Calculated properties

r²SCAN gives Hf$_3$CrB$_7$ in Cmcm a B–B nearest-neighbor distance of 1.74 Å, a closest Cr–B contact distance of 2.20 Å and a closest Hf–B contact distance of 2.47 Å.
r²SCAN+rVV10 predicts that Ca$_2$PbSnCl$_8$ in P2/m has a closest Ca–Cl contact distance of 2.73 Å, a closest Sn–Cl contact distance of 2.83 Å and a closest Pb–Cl contact distance of 2.88 Å.
r²SCAN gives Tl(SO$_4$)(OH) in P1 a closest H–O contact distance of 0.98 Å, a closest S–O contact distance of 1.47 Å and a closest Tl–O contact distance of 2.13 Å.
r²SCAN predicts that Ba$_5$Pu$_3$O$_{12}$ in P$\bar{6}$2m has a closest Pu–O contact distance of 2.06 Å and a closest Ba–O contact distance of 2.66 Å.
r²SCAN+rVV10 gives CeSiI in P$\bar{3}$m1 a Si–Si nearest-neighbor distance of 2.40 Å, a closest Ce–Si contact distance of 3.08 Å and a closest Ce–I contact distance of 3.23 Å.
r²SCAN+U gives Sr$_3$TiNb$_2$O$_9$ in P$\bar{3}$m1 a closest Ti–O contact distance of 1.98 Å, a closest Nb–O contact distance of 2.00 Å and a closest Sr–O contact distance of 2.80 Å.
r²SCAN+rVV10 gives C$_{10}$H$_8$N$_6$O$_4$Tl$_2$ in P2$_1$/c a closest C–H contact distance of 1.08 Å, a closest C–N contact distance of 1.16 Å, a closest C–O contact distance of 1.25 Å, a closest O–N contact distance of 1.29 Å and a closest Tl–O contact distance of 2.66 Å.
r²SCAN gives SrInAl in C2/m an Al–Al nearest-neighbor distance of 2.70 Å, a closest In–Al contact distance of 2.88 Å and a closest Sr–Al contact distance of 3.36 Å.
r²SCAN+rVV10 gives Na$_2$TlYCl$_6$ in R$\bar{3}$ a closest Y–Cl contact distance of 2.64 Å, a closest Na–Cl contact distance of 2.73 Å and a closest Tl–Cl contact distance of 3.15 Å.
r²SCAN gives Sc2Ru5GeB2 in P4/mbm a closest Ru–B contact distance of 2.19 Å, a closest Ru–Ge contact distance of 2.57 Å and a closest Sc–B contact distance of 2.65 Å.
r²SCAN predicts that Pa2CHTe2 in Ibam has a closest Pa–C contact distance of 2.31 Å, a closest Pa–H contact distance of 2.48 Å and a closest Pa–Te contact distance of 3.16 Å.
r²SCAN+rVV10 gives CsU$_2$S$_4$ in P2/m a closest U–S contact distance of 2.74 Å and a closest Cs–S contact distance of 3.55 Å.